zinc-blende SiC, Mg replacing Si, 3C polytype, charge 0, spin 1, about C3v symmetry by HSE06 (remark: such values missed their lab check; not corrected for spin contamination) -> axial ZFS DSS from the spin-spin interaction alone 1651 MHz, absolute value of the rhombic ZFS parameter E (spin-spin part) 0.00 MHz